{"compound": "Pt2ZrSe3Te3", "space_group": "P31m, #157", "method": "r2SCAN-L", "remark": "doubtful: it includes the strain energy of another functional's geometry", "E_form [eV atom⁻¹]": -0.60}
{"compound": "ruthenium vanadium oxide (Ru2VO6)", "space_group": "P42/mnm, #136", "method": "PBEsol+DMFT", "largest long-lived d-shell local moment in the paramagnetic state [μ_B]": 0.522, "largest equal-time local magnetic moment of any d shell [μ_B]": 1.617, "mass enhancement factor": 1.532}
{"compound": "Pb2BeZnSe4", "space_group": "Pmmm", "method": "vdW-DF2", "E_form [eV atom⁻¹]": -0.27}
{"compound": "niobium molybdenum selenide (NbMoSe4)", "space_group": "P-3m1, #164", "system": "+1.5% uniaxial strain along [11-20]", "method": "r2SCAN+D3(BJ)", "mean lateral strain ε_lat [%]": -0.332}